Computed values

CoIr$_{3}$Sb$_{4}$Se$_{4}$ (R3) was studied in r2SCAN+rVV10, where its volume equals 19.4 A^3/atom. In$_{4}$AsPSb$_{2}$ (Cm) (under +1.2% shear between [010] and [100]) was studied in PBEsol, where its strain-induced change in total energy equals 0.250 meV/atom and its σ$_{shear}$ equals 0.219 GPa. Within optB88-vdW, NbWMoS$_{6}$ (Cm) (remark: doubtful: it includes the strain energy of another functional's geometry) is found to have an energy of mixing ΔE$_{mix}$ (reference states: W$_{2}$MoS$_{6}$ and Nb$_{2}$MoS$_{6}$, both in space group Cm) of -0.035 meV/atom. Within HSE06+D3(BJ), Y$_{2}$O$_{2}$IBr (C2/m) is found to have an electron effective mass m* of 1.00 m_0. Within r2SCAN, SrLaRu (Cmcm) (remark: without LO-TO splitting) is found to have a top zone-centre optical mode of 128 1/cm. PdAuIn (Imma) (using the NiAuIn cell parameters) was studied in HSE06, where its lowest optical phonon frequency at Γ (imaginary shown as negative) equals -25.60 1/cm. MgBi$_{2}$O$_{6}$ (P-31m) was studied in HSE06, where its lowest optical phonon frequency at Γ (imaginary shown as negative) equals 57.67 1/cm. PdNi$_{2}$Al (P4/mmm) (at a pressure of 5 GPa) was studied in HSE06, where its calculated band gap equals 0.00 eV.